Computed values

We ran r2SCAN meta-GGA on the (0001) facet of In$_2$Te (P$\bar{3}$m1, #164) (remark: on (0001), nearest to In) and found that its dissociative chemisorption energy of CO$_2$ with fragments on neighbouring sites at the r²SCAN level is 0.68 eV.
We ran r2SCAN meta-GGA on the (010) surface of Pd16B3 (C2/c) (remark: on (010), C next to Pd, O to B and Pd) and found that its dissociative chemisorption energy of CO$_2$ with fragments on neighbouring sites at the r²SCAN level is -0.75 eV.
We ran r2SCAN meta-GGA on the (100) facet of Li$_6$Rh$_4$Pt$_8$Ge$_3$Si$_3$ (C2/m, #12) (remark: on (100), C next to Pt, O to Li, Pt and Si) and found that its dissociative chemisorption energy of CO$_2$ with fragments on neighbouring sites at the r²SCAN level is -0.74 eV.
When the (11$\bar{2}$) facet of Ba$_2$Pd$_3$PtTl$_2$In$_2$ (Pm, #6) is calculated with r2SCAN meta-GGA (remark: on the second side of (11−2), C next to Pt, O to Ba, In and Pd), the dissociative chemisorption energy of CO$_2$ with fragments on neighbouring sites at the r²SCAN level is -0.47 eV.
We ran r2SCAN meta-GGA on the (11$\bar{2}$0) facet of In$_2$Bi (P6$_3$/mmc, #194) (remark: on (11−20), nearest to In) and found that its dissociative chemisorption energy of CO$_2$ with fragments on neighbouring sites at the r²SCAN level is 0.90 eV.
We ran r2SCAN meta-GGA on the (001) facet of Pd$_6$B (Pmn2$_1$, #31) (remark: on the B side of (001), C next to Pd, O to B and Pd) and found that its dissociative chemisorption energy of CO$_2$ with fragments on neighbouring sites at the r²SCAN level is -0.31 eV.
When the (20$\bar{1}$) facet of In$_5$Te (Cm, #8) is calculated with r2SCAN meta-GGA (remark: on the In side of (20−1), nearest to In), the dissociative chemisorption energy of CO$_2$ with fragments on neighbouring sites at the r²SCAN level is 0.59 eV.
We ran r2SCAN meta-GGA on the (112) facet of Li$_2$Pd$_4$GeSi (P4/mmm, #123) (remark: on (112), C next to Pd, O to Li, Pd and Si) and found that its dissociative chemisorption energy of CO$_2$ with fragments on neighbouring sites at the r²SCAN level is -0.64 eV.